Calculated properties

We ran r2SCAN+rVV10 on rev-vdW-DF2 geometries on an ordered monolayer of the thiol C6HF5S (R-SH → RS* + H*, R = pentafluorophenyl, H* on a surface anion) on adsorbate-free monoclinic WO3(001) surface (3.69 × 10¹⁴ molecules/cm², 2 per cell) (remark: this kind of calculation missed its lab check; such changes were mostly too negative; protons moved, so the layer isn't quite the equation's product) and found that its Φ_coated − Φ_uncoated (step in E_vac at zero band bending) is -0.24 eV. When interstitial Mg in amorphous La2O3 (total charge +2, sample mean over the set of cells) is calculated with DFT (r2SCAN) (remark: a learned potential made the glass), the QTAIM charge of Mg at the transition state of migration is 1.71 e, the total magnetisation at the diffusion saddle point is 0.0 μ_B, the d_min(Mg–X), X = any atom, migration saddle point is 1.87 Å and the E_strain(TS) of the amorphous host, migration is 2.88 eV. When solid Al(C4H11N)(StBu)3 (C4H11N has SMILES CCN(C)C) (Pbca molecular crystal, 8 f.u. per primitive cell) is calculated with rev-vdW-DF2 (remark: this method missed its lab check on differences between like compounds; this functional's sublimation energies depend on the pseudopotentials), the static energy of sublimation ΔE_sub, phonons and molecular vibrations excluded is 144.8 kJ mol⁻¹, the Δ_subH at 298 K (approximated by static Δ_subE − 2RT) is 139.8 kJ mol⁻¹, the E(unrelaxed isolated molecule) − E(crystal per molecule) is 153.0 kJ mol⁻¹ and the single-molecule energy change on optimisation in vacuo from the solid-state geometry is -8.2 kJ mol⁻¹. When one impact of a neutral 25 eV He atom on Si(100)-(2×1), with one Cl on each dimer atom (incident along the normal, aimed at a point 0.1 Å from the highest Si atom, on a line that passes 0.75 Å from Cl 1.9 Å above the top and 0.10 Å from Si at the top, slab at 0 K) is calculated with r2SCAN molecular dynamics (remark: not checked against measurements; one trajectory, not a mean), the reflected He kinetic energy is 9.60 eV, the final-to-initial energy ratio of scattered He is 38.4 %, the He reflection angle (from the surface normal) is 20 degrees and the lab-frame scattering angle of reflected He w.r.t. its incident direction is 160 degrees. When H⁺ release from [Au(C2H5NO2)(OH)(H2O)2]²⁺ yielding [Au(C2H4NO2)(OH)(H2O)]⁺ + H2O in water (ligand, in any protonation state: glycinate) is calculated with PBE0-D3(BJ)/SMD//B3LYP-D4 with no outer waters and a literature proton hydration energy (remark: the same calculation in ωB97M-V/SMD missed its lab check; the method's mean absolute error on like measurements is 4.1 log units), the pKa (25 °C) is -10.2. We ran harmonic transition-state theory on RPBE//rev-vdW-DF2 on the reaction Mo(C6H6)2* → Mo(cyclo[CCHCHCHCHCH])(C6H6)* + H* on Si-terminated tetragonal MoSi2(112) precovered with 1.2 C6H6 per nm² (1.65 nm² cell) (remark: an adsorbed state may be short-lived; may be too fast, as any rise to the separated fragments isn't counted; the reactant is unbound in this method, so this means little) and found that its log10 of the forward rate constant in s⁻¹ at 200 °C is 0.0, its log10 of the forward rate constant in s⁻¹ at 300 °C is 2.1 and its log10 of the forward rate constant in s⁻¹ at 400 °C is 3.6. When a Ga atom (bonded to 5 O at 1.91 to 2.03 Å) in amorphous Ga2O3 (defect-free, quenched sample 6) is calculated with r2SCAN with semicore states (remark: such values missed their lab check; a learned potential made the glass), the quadrupole interaction constant C_Q of the ⁷¹Ga nucleus is 17.6 MHz. When the band of the Si-O stretch of O bonded to Ga and Si (mixed with the Ga-O stretch of O bonded to Ga and Si; one mode per cell) at the reacting site before the step O-H* + O-SiH3* → (O)2SiH2* + H2 (earlier: SiH3(NiPr2) binds at O-H and loses NiPr2 as HNiPr2) on amorphous InGaZnO4 with 6.9 OH/nm² (in-plane cell area of 1.2 nm²) is calculated with DFT (PBEsol) (remark: one small patch, and a learned potential made the glass), the average length of the stretching bonds is 1.632 Å. We ran DD-r2SCAN on the Mg_Ga-Zn_Ga associate in wurtzite gallium nitride (P63mc, no. 186) (spin state with total moment 1 μB for defect charge -1 and 0 μB for defect charge -2) (remark: the pair isn't bound at some charges; from an extrapolated curve; such barriers missed their lab check, and real ones can be far lower) and found that its height of the crossing point above the initial-state minimum in the configuration coordinate diagram, hole capture at q = -2 is 0.63 eV. We ran DFT (r2SCAN) on zirconium disilicide (ZrSi2) (Cmcm, no. 63) (C49 structure with c < a < b, shearing of (100) planes toward [001], other stresses fully relaxed) (remark: past the first instability in r2SCAN) and found that its true shear stress τ at γ = 14% is 14.7 GPa, its true shear stress τ at γ = 17.5% is 16.7 GPa, its true shear stress τ at γ = 21% is 17.9 GPa, its true shear stress τ at γ = 24.5% is 18.2 GPa and its true shear stress τ at γ = 28% is 17.7 GPa. We ran r2SCAN+rVV10 on a 6-atom Sb cluster on TiN(111) capped by 1 ML F occupying the N sites of the following layer (energetically best mounded or standing shape) (remark: an idealized termination) and found that its shortest Sb-Sb distance in the cluster is 2.86 Å, its minimum distance to surface F atoms is 3.46 Å, its cluster charge by Bader (QTAIM) partitioning is 0.10 e, its Hirshfeld-partitioned net spin moment on the supported cluster is 0.0 μ_B and its adhesion energy of the cluster to the support, without cluster relaxation energy (positive = attractive) is 0.68 eV. We ran DFT (r2SCAN) on cadmium sulfide (CdS) (F-43m, no. 216) (under [100] uniaxial tensile stress) (remark: past the first instability in r2SCAN) and found that its transverse strain ε_[010] under an applied tensile strain of 25% is -8.8 %, its transverse strain ε_[010] under an applied tensile strain of 27.5% is -9.3 %, its transverse strain ε_[010] under an applied tensile strain of 30% is -9.9 %, its transverse strain ε_[010] under an applied tensile strain of 32.5% is -10.3 %, its transverse strain ε_[010] under an applied tensile strain of 35% is -10.7 % and its transverse strain ε_[010] under an applied tensile strain of 37.5% is -11.1 %.